We ran DFT-r2SCAN on an O atom (bonded to 2 In and 1 Ga at 1.85 to 2.14 Å) in amorphous InGaZnO4 of low density (4.75 g/cm³) (defect-free, quenched sample 1) (remark: such values missed their lab check; a learned potential made the glass) and found that its quadrupole coupling C_Q of ¹⁷O is -4.58 MHz and its field-gradient asymmetry η is 0.65.